Calculations on V4Mn3Ru (space group Pmmm) with LDA (remark: doubtful: it includes the strain energy of another functional's geometry) yield a heat of formation of -0.28 eV/atom.

Calculations on Ir4P4SSe3 (space group R3, no. 146) with r²SCAN yield a heat of formation of -0.76 eV/atom.

With PET-OMat-S (machine-learned potential), we obtain for Hf2P2PdRu (space group P-4m2, no. 115) a heat of formation of -0.76 eV/atom.

With r²SCAN, we obtain for C2Ni2Y (space group Fddd, no. 70) a heat of formation of -0.09 eV/atom.